When Cu₂GaInSe₂Te₂ (P1, triclinic) is calculated with hybrid DFT (HSE06), the wavenumber of the lowest-lying optical phonon at the Brillouin zone centre (negative if imaginary) is 57.39 cm⁻¹.
We ran hybrid DFT (HSE06) on Lu₃MgO (Pm3̄m, cubic) (+2% biaxial strain parallel to (111)) and found that its wavenumber of the lowest-lying optical phonon at the Brillouin zone centre (negative if imaginary) is 97.77 cm⁻¹.
We ran SevenNet-l3i5 (machine-learned potential) on Zn2Sc2Zr (I4/mmm) and found that its wavenumber of the lowest-lying optical phonon at the Brillouin zone centre (negative if imaginary) is 81.53 cm⁻¹.
When GaSiV₄ (P4/mmm, tetragonal) is calculated with DFT (r2SCAN), the wavenumber of the lowest-lying optical phonon at the Brillouin zone centre (negative if imaginary) is 155.2 cm⁻¹.